Computed values

formula; space group; experiment; method; ΔH_f [eV/atom]
Rb5Ag3Cr4O16; P-3m1; -; r²SCAN+rVV10; -1.78
Gd2NpO6; Immm; -; r2SCAN; -3.48
yttrium monoselenide; P63/mmc; -; r2SCAN; -1.99
HgPb3; Pm-3m; -; r²SCAN+rVV10; 0.02
LiSr2(BO3)F2; P-421m; -; r2SCAN; -3.25
ThAu2Si2; I4/mmm; -; r²SCAN+rVV10; -0.58
α-cadmium(II) sulfate; -; formation enthalpy = -926.17 kJ/mol (298 K); r²SCAN+rVV10; -1.58
Li2CuP2; P4/mbm; -; r2SCAN; -0.52